Simulation summary

HgGa$_4$As$_4$S [Cm] by HSE06+D3 -> formation energy -0.40 eV per atom
LaAu$_2$Al$_3$ [C2/m] by r2SCAN -> magnetic moment 0.00 μB per atom
Sc$_5$AsTe$_5$ [C2/m] by HSE06 -> computed band gap 0.00 eV
Ca7Mg(O2)8 [P1] by PBEsol -> volume 11.9 Å³ per atom
BeAl$_2$SiN$_4$ [Pc] by HSE06+D3 -> formation energy -1.49 eV per atom
Ca$_2$PtO$_4$ [Cmmm] by HSE06 -> volume 14.4 Å³ per atom
Ag$_2$CdGeTeSe$_3$ (010) surface [Cm] by r2SCAN (remark: on (010), next to Ag, Cd and Se) -> energy of H2's fragments side by side in r2SCAN 0.16 eV
Nb3GaN [Cmcm] by r2SCAN -> density 8.29 g/cm³, energy above competing phases 8 meV/atom, cohesive energy 6.19 eV/atom, states at Fermi level 0.45 per eV per atom
LaPd$_2$In$_2$ (102) surface [P2$_1$/m] by r2SCAN -> surface energy 1.01 J/m²
ZnAs$_2$ [P2$_1$/c] by r2SCAN+rVV10 -> bulk modulus 63 GPa; vs measured: bulk modulus = 56 GPa
Tb$_{16}$AlP$_{15}$ [Im-3m] by PBEsol (remark: 4f moments left out) -> magnetic moment 0.00 μB per atom
Sr$_2$Ti$_3$Nb$_4$O$_{18}$ [P2$_1$/c] by HSE06 -> computed least direct gap 4.51 eV
Nb4AlC2 [Cmcm], (131) surface by r2SCAN -> surface energy 2.48 J/m²
SrPd$_2$In (0001) surface [P6$_3$/mmc] by r2SCAN -> surface energy 0.81 J/m²
Ag2ZnSnS4 [I-42m] by HSE06+D3 -> formation energy -0.47 eV per atom
Zr$_3$NbN$_2$ [Cmcm] by r2SCAN -> volume 15.4 Å³ per atom